Simulation summary

At the DFT-PBEsol level, Ti substituting for Cr in CrF3 (R-3c) (1 in 8) shows a substitution energy of -3.10 eV. According to DFT-PBEsol, Ti substituting for Sc in ScNi2 (Fd-3m) (1 in 8) has a substitution energy of 0.57 eV. At the DFT-PBE level, N_O (site 3 of 4) in ScLuSi2O7 (#5) (on 1 of 21 sublattice sites) shows a substitution energy of 5.09 eV. According to PBE+D3, P substituting for Se in Zn2SSe (P-4m2) (under -0.8% of biaxial strain in the (001) plane, 1 in 8) (remark: doubtful: it includes the strain energy of another functional's geometry) has a substitution energy of 1.84 eV. According to PET-OMat-S (machine-learned potential), Ga substituting for Ge (site 2 of 2) in HfZrGe2O8 (I-4) (1 in 4) has a substitution energy of 1.43 eV. According to DFT-PBE, Te_As in Mg2AsH (#123) (on 1 of 8 sublattice sites) (remark: doubtful: it includes the strain energy of another functional's geometry) has a substitution energy of 0.02 eV. According to MACE-MPA-0 (machine-learned potential), Al_Mn in Cu3Au-type MnNi3 (on 1 of 8 sublattice sites) has a substitution energy of -1.11 eV. At the PET-OMat-S (machine-learned potential) level, Mn_Ti in B1 titanium carbide (on 1 of 16 sublattice sites) shows a substitution energy of 2.47 eV. According to DFT-PBE, Hf substituting for Ta in Ta2NbAl9 (Fmmm) (1 in 6) has a substitution energy of -0.18 eV. According to PBE+D3(BJ), Te_Se (site 2 of 3) in Ge5S7Se3 (#156) (on 1 of 12 sublattice sites) has a substitution energy of 0.41 eV. According to PBE+D3(BJ), Se_Te in zirconium silicon telluride (#129) (on 1 of 16 sublattice sites) has a substitution energy of -0.78 eV. According to SevenNet-0 (machine-learned potential), O_S in zinc-blende ZnS (on 1 of 16 sublattice sites) has a substitution energy of -0.51 eV. At the DFT-PBEsol level, Mg substituting for Ga in alpha-Ga2O3 (R-3c) (1 in 16) shows a substitution energy of 0.39 eV. At the optB88-vdW level, Te_S in Sn2SeS3 (#166) (on 1 of 12 sublattice sites) (remark: doubtful: it includes the strain energy of another functional's geometry) shows a substitution energy of 0.91 eV. According to DFT-r2SCAN, Zr_Hf in cubic Laves phase Zn2Hf (on 1 of 8 sublattice sites) (remark: doubtful: it includes the strain energy of another functional's geometry) has a substitution energy of -0.22 eV. At the DFT (LDA) level, Au substituting for Cu in CuSnO2 (P4mm) (1 in 8) (remark: doubtful: it includes the strain energy of another functional's geometry) shows a substitution energy of 1.59 eV.